Calculated properties

We ran DFT (PBEsol) on Mo2 Sn1 Te8 Ti1 in C2/m, monoclinic and found that its enthalpy of formation is -0.23 eV atom⁻¹.
We ran PET-OMAD-S (machine-learned potential) on B1 In1 P2 in R3m, rhombohedral and found that its V/N is 17.8 Å3/atom.
We ran SevenNet-0 (machine-learned potential) on Co1 Ni2 W1 in Pmmm, orthorhombic (remark: not the ground state) and found that its enthalpy of formation is -0.06 eV atom⁻¹.
We ran PBE+D3(BJ) on InTe in P63/mmc (on the lattice of InSe) (remark: without LO-TO splitting) and found that its highest Γ-point phonon frequency is 238 cm-1.
We ran DFT (PBEsol) on Nb1 O6 Sc2 Sr1 in R32, rhombohedral (under 6 GPa) and found that its (V − V0)/V0 is -4.399 %.
When Ba1 O6 Sr1 Zr2 in P4/mmm, tetragonal (under 3 GPa) is calculated with rSCAN, the theoretical energy gap is 3.82 eV.
We ran rSCAN on HfSi3O8 in P-4m2 and found that its theoretical minimum direct energy gap is 5.274 eV.
When C3 Ta2 W1 in C2/m, monoclinic is calculated with SevenNet-l3i5 (machine-learned potential), the V/N is 11.0 Å3/atom.